the reaction cyclo[CH2CH2CH2CH2CH]* → cyclo[CH2CH2CH2CHCH]* + H* on Al-terminated Al3Ta(110); harmonic transition-state theory on rev-vdW-DF2 (remark: this method missed its lab check on barriers); log10 k_fwd (s⁻¹) at 200 °C: 3.2; log10 k_fwd (s⁻¹) at 300 °C: 4.9; log10 k_fwd (s⁻¹) at 400 °C: 6.2; lg(k_rev/s⁻¹) at 300 °C, site-normalised, unit coverages: 10.4
CH3CH(CH3)NCCHN* → CH3C(CH3)NCCHN* + H* on Al/Co-terminated CoAl(110); harmonic transition-state theory on r2SCAN+rVV10//rev-vdW-DF2 (remark: the same calculation in rev-vdW-DF2 missed its lab check on barriers; the energy of spin polarization is rev-vdW-DF2's; the slab's lower magnetic state isn't used); log10 k_fwd (s⁻¹) at 200 °C: 5.2; log10 k_fwd (s⁻¹) at 300 °C: 6.5; log10 k_fwd (s⁻¹) at 400 °C: 7.5; lg(k_rev/s⁻¹) at 300 °C, site-normalised, unit coverages: -0.1
HI* dissociation to H* and I* on the Al-terminated Al3Ti(110) surface; harmonic transition-state theory on RPBE//rev-vdW-DF2 (remark: the saddle has no imaginary mode on a rigid slab); log10 k_fwd (s⁻¹) at 200 °C: 12.0; log10 k_fwd (s⁻¹) at 300 °C: 12.0; log10 k_fwd (s⁻¹) at 400 °C: 12.0; lg(k_rev/s⁻¹) at 300 °C, site-normalised, unit coverages: 1.8; log10 of the probability of reaction per surface impingement from the gas at 300 °C: -2.9
splitting of AlH(CH3)2* into AlH(CH3)* and CH3* on the RuAl(100) surface with aluminum as the outermost layer; harmonic transition-state theory on optB88-vdW//rev-vdW-DF2 (remark: the same calculation in rev-vdW-DF2 missed its lab check on barriers; the saddle has no imaginary mode on a rigid slab); log10 k_fwd (s⁻¹) at 200 °C: 5.6; log10 k_fwd (s⁻¹) at 300 °C: 6.8; log10 k_fwd (s⁻¹) at 400 °C: 7.6; lg(k_rev/s⁻¹) at 300 °C, site-normalised, unit coverages: 9.4; log10 of the probability of reaction per surface impingement from the gas at 300 °C: 0.0
H loss from CH3CC* to give CH2CC* and H* on the N-terminated (10-11) facet of epsilon-TaN; harmonic transition-state theory on r2SCAN+rVV10//rev-vdW-DF2 (remark: the same calculation in rev-vdW-DF2 missed its lab check on barriers); log10 k_fwd (s⁻¹) at 200 °C: 7.6; log10 k_fwd (s⁻¹) at 300 °C: 8.6; log10 k_fwd (s⁻¹) at 400 °C: 9.3; lg(k_rev/s⁻¹) at 300 °C, site-normalised, unit coverages: 1.0
reaction of a surface-bound acac ligand with one O adatom yielding surface-bound CH3C(O)CHC(CH2)O and OH on the (211) face of Rh, acac: acetylacetonate; harmonic transition-state theory on optB88-vdW//rev-vdW-DF2 (remark: the same calculation in rev-vdW-DF2 missed its lab check on barriers; a lower path, on which other bonds change too, may exist; the barrier may be too low, as DFT didn't follow the whole path); log10 k_fwd (s⁻¹ per site, unit coverages) at 200 °C: 2.7; log10 k_fwd (s⁻¹ per site, unit coverages) at 300 °C: 4.2; log10 k_fwd (s⁻¹ per site, unit coverages) at 400 °C: 5.2; lg(k_rev/s⁻¹) at 300 °C, site-normalised, unit coverages: 2.5
Ru(CH3)* → Ru* + CH3* on the Ru(0001) surface; harmonic transition-state theory on r2SCAN+rVV10//rev-vdW-DF2 (remark: the same calculation in rev-vdW-DF2 missed its lab check on barriers); log10 k_fwd (s⁻¹) at 200 °C: 6.6; log10 k_fwd (s⁻¹) at 300 °C: 7.5; log10 k_fwd (s⁻¹) at 400 °C: 8.2; lg(k_rev/s⁻¹) at 300 °C, site-normalised, unit coverages: 7.5
reaction MoO2Br2* + SiCl3* → MoO2Br* + SiBrCl3* on Si-terminated hexagonal MoSi2(10-11); harmonic transition-state theory on rev-vdW-DF2 (remark: this method missed its lab check on barriers; the surface itself rearranges; a lower path, on which other bonds change too, may exist; further bonds break past the saddle); log10 k_fwd (s⁻¹ per site, unit coverages) at 200 °C: 2.0; log10 k_fwd (s⁻¹ per site, unit coverages) at 300 °C: 3.8; log10 k_fwd (s⁻¹ per site, unit coverages) at 400 °C: 5.1; lg(k_rev/s⁻¹) at 300 °C, site-normalised, unit coverages: 7.3